Task: estimate the DFT-r2SCAN result for GaNi2Ti3 (space group P4/mmm).
Answer: volume 14.1 Å³/atom